When the reaction O-H* + BuCN → O-(BuCN·H)* (BuCN = pentanenitrile) on amorphous Al2O3 surface bearing 7.2 OH groups per nm² (1.11 nm² cell) is calculated with optB88-vdW//r2SCAN+rVV10 (remark: r2SCAN+rVV10 missed its lab check on barriers; a higher saddle may lie on the way; one patch of a glass that a learned potential made; the slab has a lower form), the activation barrier from the adsorbed state is 1.33 eV and the ETS − E(separated reactants) is 0.05 eV.
We ran r2SCAN+rVV10 on the reaction SiH2CH3* → SiH2* + CH3* (decomposition of an adsorbed fragment; the group's CH3 moves to a surface Si atom that is bonded to its site, and its Si atom bonds to a surface Si atom that is bonded to its site) at neighbouring atoms of two dimers in one row (Si-SiH2CH3 and Si-H) on Si(001)-(2×1) with no spectator adsorbates around the reaction site (2.36 nm² cell) (remark: this method missed its lab check on barriers; a bare dimer is flat rather than buckled in some state) and found that its energy barrier is 1.14 eV and its Ea,rev is 1.31 eV.
We ran HSE06-D3(BJ)//r2SCAN+rVV10 on the reaction N-SiH3* + NH2 → N-SiH2* + NH3 (hydrogen abstraction by a radical; following N-H* + SiH3(NiPr2) → N-SiH3* + HNiPr2; the grafted Si is bonded to one NH of the surface) on β-Si3N4(0001) with 6.0 NH2 and 6.0 NH per nm² (1.50 nm² cell) (remark: not checked against measurements) and found that its activation energy from the adsorbed state is 0.03 eV, its relative energy of the TS (separated reactants = 0) is -0.10 eV, its reverse barrier from the adsorbed products is 1.06 eV and its overall barrier Eb (biggest climb from any state to a downstream state, up to and including desorption) is 0.20 eV.
When the etch step (*O)3SiF + CF2(g) → (*O)2SiF-CF2-*O (CF2 inserting into the Si-O back bond) on OH-terminated SiO2(101) (α-cristobalite, single silanols, 4.9 OH nm⁻²) (1.63 nm² cell) is calculated with rev-vdW-DF2//r2SCAN+rVV10 (remark: r2SCAN+rVV10 missed its lab check on barriers), the activation energy from the adsorbed state is 0.70 eV, the relative TS energy (separated reactants = 0) is 0.30 eV and the Ea,rev is 1.05 eV.
We ran RPBE//r2SCAN+rVV10 on the reaction Si2H6(g) → SiH3* + SiH3* (dissociative adsorption; the two halves go to neighbouring atoms of two dimers in one row) at whichever two nearby dimer atoms give the lowest path (bare Ge and bare Ge) on clean Ge-terminated Si(001)-(2×1) (2.36 nm² cell) (remark: r2SCAN+rVV10 missed its lab check on barriers; a lower path may exist) and found that its activation energy from the adsorbed state is 0.89 eV, its saddle-point energy relative to the separated reactants is 1.09 eV, its Ea,rev is 1.92 eV and its effective energy barrier (largest climb from any state to any later state on the path) is 1.09 eV.
When the reaction O-H* + SiMe3(NC4H8) → O-SiMe3* + pyrrolidine (first ligand exchange) on hydroxylated (-111) surface of monoclinic HfO2, bearing 2.3 terminal and 2.3 bridging OH groups per square nanometre (1.31 nm² cell) is calculated with ωB97M-V//r2SCAN+rVV10 (remark: r2SCAN+rVV10 missed its lab check on barriers; a lower path may exist; the barrier may be largely the molecule's release from another site), the activation energy from the adsorbed state is 1.26 eV, the saddle-point energy relative to the separated reactants is -0.24 eV, the reverse barrier from the adsorbed products is 1.46 eV and the max(Ej − Ei) over all states i and later states j of the reaction path, including the desorbed state is 1.26 eV.
We ran RPBE//r2SCAN+rVV10 on the reaction EtI → I* + C2H5* (EtI = iodoethane) on Cu(111) (clean surface) (0.88 nm² cell) (remark: r2SCAN+rVV10 missed its lab check on barriers) and found that its activation barrier from the adsorbed state is 0.33 eV and its ETS − E(separated reactants) is 0.52 eV.
When the reaction [C5H7O2]* + Zr(NMe2)4 → NMe2* + [C5H7O2]Zr(NMe2)3* (Zr(NMe2)4 = tetrakis(dimethylamido)zirconium) at a full inhibitor layer of acetylacetone (enol) (bound by Hacac → C5H7O2* + ½ H2; 3.4 per nm²) on bare TiN(100) slab (1.78 nm² cell) is calculated with r2SCAN+rVV10 (remark: not checked against measurements; from a constrained structure, not a true saddle; its electronic state is in doubt), the activation barrier from the adsorbed state is 3.88 eV.
When the reaction SiH3CH3(g) → SiH2CH3* + H* (dissociative adsorption) at the two atoms of one dimer (bare Si and bare Si) on clean Si(001)-2×1, with one Sn atom just under the site (2.36 nm² cell) is calculated with r2SCAN+rVV10 (remark: this method missed its lab check on barriers), the activation energy from the adsorbed state is 0.28 eV, the saddle-point energy relative to the separated reactants is -0.32 eV, the Ea,rev is 2.02 eV and the effective energy barrier (largest climb from any state to any later state on the path) is 0.28 eV.
We ran HSE06-D3(BJ)//r2SCAN+rVV10 on the reaction AlMe3 → C3H8Al* + H* (by C-H scission; AlMe3 = trimethylaluminium) on Cu2O(100) slab with 5.6 bridge-bonded OH per nm² (native Cu oxide model) (1.43 nm² cell) (remark: r2SCAN+rVV10 missed its lab check on barriers; a lower path may exist) and found that its activation barrier from the adsorbed state is 1.61 eV and its ETS − E(separated reactants) is 0.11 eV.
When the etch step *NH + HF(g) → F (on 1 Ga) + *NH-H (HF splitting its H-F bond) on F/H-terminated GaN(10-10) (one F per surface Ga, one H per surface N) (0.99 nm² cell) is calculated with rev-vdW-DF2//r2SCAN+rVV10 (remark: not checked against measurements), the activation energy from the adsorbed state is 1.71 eV, the relative TS energy (separated reactants = 0) is 1.20 eV and the Ea,rev is 0.31 eV.